According to DFT-r2SCAN, molybdenum at the zinc position (Mo_Zn) in wurtzite zinc monoxide (net charge: +3, unpaired electrons: 1) has an on-site force constant of Mo along the softest direction of 24.2 eV/Å², a middle eigenvalue of the on-site force-constant matrix of Mo of 24.7 eV/Å² and a largest eigenvalue of the on-site force-constant matrix of Mo of 47.4 eV/Å². At the DFT-PBEsol level, Mo on C's site in C in Fd-3m (charge +2, Mo relaxed off the site) (remark: from a small supercell, whose images affect the defect strongly) shows an on-site force constant of Mo along the softest direction of 34.3 eV/Å², a middle eigenvalue of the on-site force-constant matrix of Mo of 65.5 eV/Å² and a largest eigenvalue of the on-site force-constant matrix of Mo of 65.5 eV/Å².